Calculated properties

RaHfO3 in Pm-3m, strontium at the radium position, 1 out of 8 | r2SCAN+rVV10 | computed widest gap near the Fermi level 4.196 eV | computed gap between filled and empty levels 4.196 eV
Pm2O3 in P-3m1, neutral O vacancy (4-fold site), 30-atom cell | HSE06 hybrid DFT (remark: 4f levels left out) | computed widest gap near the Fermi level 3.459 eV | computed gap between filled and empty levels 1.528 eV
Cd3Zn3TeS3Se2 in Cm, neutral interstitial selenium, simulation box of 36 atoms | HSE06 hybrid DFT | computed widest gap near the Fermi level 1.609 eV | computed gap between filled and empty levels 1.609 eV
Cd2SSe in Pm | HSE06 hybrid DFT | computed widest gap near the Fermi level 1.640 eV | computed gap between filled and empty levels 1.640 eV
Ba3Fe3Si2TaO14 in P321, neutral interstitial iron, simulation box of 46 atoms | r2SCAN+rVV10 (remark: not the ground state) | computed widest gap near the Fermi level 0.458 eV | computed gap between filled and empty levels 0.192 eV
potassium fluorozirconate in C2/c, bromine at the fluorine position (5-fold site), 1 out of 24 | HSE06 hybrid DFT | computed widest gap near the Fermi level 6.041 eV | computed gap between filled and empty levels 6.041 eV
Li2BaSiTe4 in I-42m, chlorine at the tellurium position, 1 out of 16 | HSE06 hybrid DFT | computed widest gap near the Fermi level 0.969 eV | computed gap between filled and empty levels 0.000 eV
silver ditungstate in P-1 | DD-r2SCANH | computed widest gap near the Fermi level 3.464 eV | computed gap between filled and empty levels 3.464 eV
cation-ordered rock-salt lithium orthoniobate, tin at the niobium position, 1 out of 4 | DFT (PBEsol) | computed widest gap near the Fermi level 3.906 eV | computed gap between filled and empty levels 0.000 eV
CaZn7O8 in P3m1, sulfur at the oxygen position (site 1 of 4), with 6.25% sulfur | DFT (PBEsol) | computed widest gap near the Fermi level 0.809 eV | computed gap between filled and empty levels 0.809 eV
CaZnPH in R-3m, neutral interstitial zinc, simulation box of 32 atoms | HSE06 hybrid DFT | computed widest gap near the Fermi level 0.703 eV | computed gap between filled and empty levels 0.703 eV
iron dititanate in P-1 | HSE06 hybrid DFT | computed widest gap near the Fermi level 1.997 eV | computed gap between filled and empty levels 1.997 eV | largest spin moment on one atom 3.604 μB
MgPb3Sn2Se6 in P3m1, neutral magnesium antisite on the tin site (site 1 of 2), simulation box of 36 atoms | r2SCANh | computed widest gap near the Fermi level 1.012 eV | computed gap between filled and empty levels 1.012 eV
triclinic La2W2O9, phosphorus at the oxygen position (site 7 of 9), 1 out of 18 | HSE06 hybrid DFT | computed widest gap near the Fermi level 2.149 eV | computed gap between filled and empty levels 2.149 eV | net spin moment of the cell 1 μB | largest spin moment on one atom 0.446 μB
GeSiN2O in Cc | HSE06 hybrid DFT | computed widest gap near the Fermi level 5.571 eV | computed gap between filled and empty levels 5.571 eV
cadmium silicon phosphide chalcopyrite | HISS | computed widest gap near the Fermi level 2.274 eV | computed gap between filled and empty levels 2.274 eV; vs expt.: band gap = 2.2 eV (chalcopyrite, 0 K)